DFT results

Calculations on free-standing 2H-WSe<sub>2</sub> monolayer with Bi at the W site with rev-vdW-DF2 (remark: such values missed their lab check) yield a (-/2-) thermodynamic transition level above the valence band edge of 1.87 eV, a (-/2-) thermodynamic transition level below the conduction band edge of -0.27 eV and a defect level ε(-1/-2) with respect to the vacuum level of -3.44 eV. Calculations on the reaction Si(NCO)4 → Si(NCO)3* + NCO* on bare Mo(110) (1.12 nm² cell) with r²SCAN+rVV10 yield a d<sub>TS</sub>(Si–N) of the bond cleaved in the reaction of 2.68 angstrom, a lower bound on the saddle-point imaginary frequency of 195 cm⁻¹ and a ΔE<sub>ZPE</sub> of the transition state with respect to the isolated reactants of -0.20 eV. With DFT-PBEsol, we obtain for phosphorus atoms randomly occupying cobalt lattice sites in cobalt (P6<sub>3</sub>/mmc, no. 194) (3.1 per 100 lattice sites, begun with parallel moments) an electronic density of states at the Fermi energy, N(E<sub>F</sub>) of 0.86 states/(eV atom). With LAK on r²SCAN geometries, we obtain for an In atom (bonded to 6 O; 3.86 Å from the defect) at interstitial H (charge -1; as H on metal; nearest metals Zn at 1.8 Å, In at 1.8 Å, Zn at 3.0 Å, Ga at 3.0 Å and In at 3.0 Å) in In-Ga-Zn oxide (amorphous, 2:1:2 metal atomic ratio) (remark: such values missed their lab check, which had only other elements; a learned potential made the glass; usually not the lowest form at this charge; includes a lasting rearrangement of the glass) a ¹¹⁵In quadrupole coupling C_Q (eQV_zz/h) of 183 MHz. With r²SCAN on r²SCAN+rVV10 geometries, we obtain for a surface Ga atom (bonded to 4 O, and to F of the adsorbate; 1.9 Å below the adsorbate-free surface's top heavy atom) beside reacted CF2 (split into CF (on Ga and O) and F (on Ga and Zn)) on bare amorphous InGaZnO4 (coverage 0.86 per nm²) (remark: one small patch, and a learned potential made the glass; other products may be lower) a ground-state q<sub>Bader</sub>(Ga) of 1.93 e and a Bader atomic charge q(Ga) in the core-hole final state, hole charge counted of 2.31 e. Calculations on Cl/Ir(111) with 3.9 Cl atoms nm⁻² adsorbed on the originally clean surface (0.76 nm² cell) with r²SCAN+rVV10 (remark: from a provisional projection) yield an avg. ICOHP (Ir–Ir back bonds, intact), before modification, surface Ir binding 1 added Cl of -1.53 eV and a post-modification mean ICOHP of surviving Ir-Ir back bonds at surface Ir bonded to 1 added Cl of -1.46 eV. With LDA on r²SCAN+rVV10 geometries, we obtain for a short-circuited metal-insulator-metal stack (metal: Al(111), insulator: wurtzite Al<sub>0.67</sub>Sc<sub>0.33</sub>N(0001)) (12 cation planes thick, ordered alloy with zigzag chains of the rarer cation, fcc Al strained to fit the film, abrupt single-domain model) (remark: the same calculation in HSE06 missed its lab check; an electrode reconstructed) an electron barrier height for polarization directed away from the interface of 0.63 eV, an electron SBH at the interface on the head side of the polarization vector of 0.79 eV, a Φ<sub>p</sub> (P pointing away from the interface) of 2.15 eV and a Schottky barrier for holes Φ<sub>Bp</sub> (P toward the contact) of 2.00 eV. Calculations on gaseous ScCl2(OMe) (name: dichloro(methoxo)scandium) with PBE0-D3(BJ)//ωB97X-D3(BJ) (remark: not checked against measurements) yield a vertical ionization energy of 10.37 eV, an IP_ad of 9.91 eV, a VEA of 1.02 eV, an adiabatic EA of 1.23 eV and a vertical detachment energy of the anion of 1.48 eV. With DFT-r2SCAN, we obtain for an O atom (bonded to 2 In and 1 Ga; 3.07 Å from the defect) at an O vacancy holding one H (charge +1; as H on metal; the missing O was bonded to 2 In, 1 Ga and 1 Zn; nearest metals Ga at 1.9 Å, Zn at 2.5 Å, In at 2.7 Å, In at 3.1 Å and In at 3.6 Å) in In-Ga-Zn oxide (amorphous, 3:2:1 metal atomic ratio) (remark: such values missed their lab check; a learned potential made the glass) a C_Q(¹⁷O) of 5.33 MHz and a η<sub>Q</sub> of 0.63. Calculations on a substitutional Pt impurity at the Si site (Pt<sub>Si</sub>) in alpha-quartz silicon dioxide (P3<sub>2</sub>21, no. 154) (net spin 1 μB at charge +1 and 2 μB at charge 0) with DFT-HSE06 (remark: the spin is unsure; a lower electronic state was found; such barriers missed their lab check, and real ones can be far lower) yield a Marcus barrier for hole capture in charge state 0 of 0.01 eV. With RPBE//r²SCAN+rVV10, we obtain for the etch step (*Si)2SiBr2 + Br2(g) → (*Si)SiBr3 + *SiBr (Br2 breaking the Si-Si back bond; once the site has reacted with 1 HBr) on Si(111), with one H on each top Si atom (1.15 nm² cell) (remark: not checked against measurements) a reactant adsorption energy before reaction (negative means binding) of 0.15 eV and a ΔE (separated reactants → product, best site) of -0.16 eV. Calculations on a vacuum-separated Hf<sub>0.5</sub>Zr<sub>0.5</sub>O<sub>2</sub> (010) slab containing 6 cation planes and constructed from the antipolar orthorhombic structure (space group Pbca) (indexed on a 10.0 × 5.2 × 5.1 Å cell, Hf and Zr in alternate planes, with 5 H2O taken up on each face per 51 Å² cell) with r²SCAN+rVV10 (remark: not checked against measurements; some molecules are loosely bound and turn easily; sensitive to the arrangement of H) yield an average nearest-neighbour bond length in cation plane 1 starting from the higher-vacuum-level face of 2.139 angstrom, an average nearest-neighbour bond length in cation plane 2 starting from the higher-vacuum-level face of 2.142 angstrom, an average nearest-neighbour bond length in cation plane 3 starting from the higher-vacuum-level face of 2.142 angstrom, an average nearest-neighbour bond length in cation plane 4 starting from the higher-vacuum-level face of 2.142 angstrom, an average nearest-neighbour bond length in cation plane 5 starting from the higher-vacuum-level face of 2.142 angstrom and an average nearest-neighbour bond length in cation plane 6 starting from the higher-vacuum-level face of 2.138 angstrom. With DFT-HSE06, we obtain for a N interstitial (N<sub>i</sub>) in 3R-molybdenum(IV) sulfide (remark: a lower state may be missing; this method missed its lab check) a maximum stable charge state of 0.00 e and a lowest thermodynamically stable charge state of -1 e. With scalar-relativistic r²SCAN, we obtain for a free pair of neutral tungsten and gold atoms (lowest electronic state found) a relative energy E<sub>rel</sub> of the second-lowest vs. the lowest electronic configuration found at 1.1 Å of 0.77 eV, a relative energy E<sub>rel</sub> of the second-lowest vs. the lowest electronic configuration found at 1.2 Å of 0.55 eV, a relative energy E<sub>rel</sub> of the second-lowest vs. the lowest electronic configuration found at 1.3 Å of 0.21 eV, a relative energy E<sub>rel</sub> of the second-lowest vs. the lowest electronic configuration found at 1.4 Å of 0.02 eV, a relative energy E<sub>rel</sub> of the second-lowest vs. the lowest electronic configuration found at 1.5 Å of 0.07 eV and a relative energy E<sub>rel</sub> of the second-lowest vs. the lowest electronic configuration found at 1.6 Å of 0.28 eV. With DFT-r2SCAN, we obtain for a Zn atom (bonded to 4 O at 1.90 to 2.04 Å) in In-Ga-Zn oxide (amorphous, 4:2:3 metal atomic ratio) (defect-free, quenched sample 6) (remark: such values missed their lab check; a learned potential made the glass) an electric quadrupole interaction constant C_Q(⁶⁷Zn) of 18.8 MHz and a η<sub>Q</sub> of 0.81. Calculations on the dissociation of adsorbed SiH<sub>3</sub>SiH<sub>2</sub> into adsorbed SiH<sub>3</sub> and SiH<sub>2</sub> on the Si-terminated Mo<sub>3</sub>Si(110) surface with RPBE//rev-vdW-DF2 (remark: an adsorbate has partly split) yield a forward barrier E<sub>a</sub>,fwd, referenced to the adsorbed reactant of 0.42 eV.